crystal  symmetry  system  theory  result
YSc2InN4  R3m, #160  -1.2% biaxial strain parallel to (0001)  DFT-PBEsol  lattice constant a 3.242 Å; lattice constant c 31.84 Å; density 6.007 g/cm³; mean distance to the nearest neighbour 2.274 Å; shortest distance from In to its first shell of neighbours 2.301 Å; longest distance from In to its first shell of neighbours 2.327 Å
InB5P6  Amm2, #38  -  DFT-PBE  density of states within about 0.4 eV of the Fermi level 0.086 states/eV per atom
TaSnS2Te2  Imm2, #44  -  LAK  density of states within about 0.4 eV of the Fermi level 0.313 states/eV per atom
LuSi2NbO8  I-4m2  -  DFT-PBEsol  bulk modulus 219 GPa
GaAlNP  Cm  -3% biaxial strain in the (010) plane  DFT-PBE  volume 14.9 Å³ per atom
Cs2AgInCl6 double perovskite  Fm-3m  +3% biaxial strain in the (001) plane  DFT-PBE  energy relative to the unstrained cell 3.209 meV/atom; mean in-plane stress, positive in tension 0.494 GPa
GeSi2N4  Cc, #9  -  rVV10  calculated band gap 3.04 eV
L12 TaCo3  -  -  DFT-PBE  density of states within about 0.2 eV of the Fermi level 0.894 states/eV per atom; mean Fermi velocity 2.658 10⁵ m/s